Computed values

HSE run on gallium nitride (GaN), Ge_Ga-Mn_Ga complex, charge 0, spin 5/2, about C1 symmetry, nucleus: Ga with 4 N at 1.90 to 1.96 Å, 3.18 Å from the atom with the most spin (remark: the isotropic part lacks core polarization) finished: ⁶⁹Ga principal hyperfine coupling constant (smallest in magnitude) = 7.93 MHz, intermediate-magnitude principal value of the ⁶⁹Ga hyperfine tensor = 8.78 MHz, ⁶⁹Ga A-tensor eigenvalue of largest magnitude = 10.1 MHz